Calculations on the (10-10) surface of IrAl6Si2 (P-62m) (11.5 Å film) with r2SCAN meta-GGA yield a surface energy of 0.86 J/m².
Calculations on monoclinic Zr$_{6}$MoAg (100) (C2/m) (11.6 Å thick) with DFT (PBEsol) yield a surface energy of 1.72 J/m².